First-principles data

According to DD-PBE0 on HSE06 geometries, a Ni_Al center in AlN (aluminium nitride) (charge -1, spin 1, about Cs symmetry, nucleus: Al with 4 N at 1.85 to 1.92 Å, 3.06 Å from the atom with the most spin) (remark: the isotropic part lacks core polarization) has an isotropic hyperfine parameter a for ²⁷Al of -1.91 MHz and an axial part b of the aluminum-27 hyperfine interaction (A∥ = A_iso + 2b) of 0.56 MHz.